At the PET-OMat-S (machine-learned potential) level, MnCo6 (P-3m1) (remark: without LO-TO splitting) shows a maximum zone-center phonon frequency (no LO-TO splitting) of 274 1/cm.

According to DFT (PBEsol), PbRuO3Te (Amm2) has a magnetic moment of 0.14 μB/atom.

According to PBE+rVV10L, PAsO4 (Pnma) (-0.8% biaxial strain in the (001) plane) has a direction-averaged hole mass mh (harmonic mean) of 2.802 m_e.

According to HSE06 hybrid DFT, LiKH2O2 (C2) has a calculated VBM–CBM gap of 5.01 eV.